{"compound": "monoclinic AgCuZn4 intermetallic", "space_group": "C2/m", "method": "GGA-PBEsol", "lowest optical phonon frequency at Γ (imaginary shown as negative) [cm-1]": 86.05}
{"compound": "orthorhombic Ta2Mn2FeAl intermetallic", "space_group": "Cmcm", "method": "GGA-PBEsol", "lowest optical phonon frequency at Γ (imaginary shown as negative) [cm-1]": 73.68}
{"compound": "Ni4InSn2Sb", "space_group": "I4/mmm", "method": "GGA-PBEsol", "lowest optical phonon frequency at Γ (imaginary shown as negative) [cm-1]": -127.5}
{"compound": "hexagonal sodium niobium oxide (NaNbO2)", "space_group": "P-6m2", "method": "GGA-PBEsol", "lowest optical phonon frequency at Γ (imaginary shown as negative) [cm-1]": 142.3}
{"compound": "Hg2ZnSTe2", "space_group": "I-4m2", "method": "PET-MAD-S 1.6 (machine-learned potential)", "lowest optical phonon frequency at Γ (imaginary shown as negative) [cm-1]": 32.22}
{"compound": "monoclinic barium strontium lead sulfide (BaSrPb2S4)", "space_group": "P2/m", "method": "GGA-PBEsol", "lowest optical phonon frequency at Γ (imaginary shown as negative) [cm-1]": 37.51}
{"compound": "hexagonal aluminum diboride", "space_group": "P6/mmm", "system": "on the lattice of MgB2", "method": "DFT-LDA", "lowest optical phonon frequency at Γ (imaginary shown as negative) [cm-1]": 208.0}
{"compound": "tetragonal LiInGeSe4", "space_group": "I-4", "method": "WC", "lowest optical phonon frequency at Γ (imaginary shown as negative) [cm-1]": 63.85}
{"compound": "rhombohedral scandium indium gallium nitride (Sc5InGaN7)", "space_group": "R3m", "method": "PET-OMat-S (machine-learned potential)", "lowest optical phonon frequency at Γ (imaginary shown as negative) [cm-1]": 68.93}
{"compound": "tetragonal samarium nickel ruthenium germanide (SmNiRuGe2)", "space_group": "I-4m2", "method": "MACE-MPA-0 (machine-learned potential)", "lowest optical phonon frequency at Γ (imaginary shown as negative) [cm-1]": 84.43}
{"compound": "tetragonal Lu5Ru4In intermetallic", "space_group": "P4/mmm", "method": "HSE", "lowest optical phonon frequency at Γ (imaginary shown as negative) [cm-1]": 38.88}
{"compound": "tetragonal PtAg6 intermetallic", "space_group": "I4/mmm", "method": "PET-OMat-S (machine-learned potential)", "lowest optical phonon frequency at Γ (imaginary shown as negative) [cm-1]": 40.33}